C interstitial near the SiO2/4H-SiC(1-100) interface, 2.4 Å into 4H-SiC from interface 1, bonded to 1 C + 2 Si at charge +2 and to 1 C + 3 Si at charge -2 | DFT-HSE06 (remark: one site in one model; the defect moves or rebonds away from this site; its depth differs with its charge; this method missed its lab check; includes rebonding) | fixed-geometry +1 → 0 level above the valence-band edge of 4H-SiC: 2.17 eV | E_relax after vertical transition (+1 → 0): 0.79 eV | fixed-geometry 0 → +1 level above the valence-band edge of 4H-SiC: 0.46 eV | E_relax after vertical transition (0 → +1): 0.92 eV | mass-weighted distortion ΔQ (+1/0): 6.8 amu^½ Å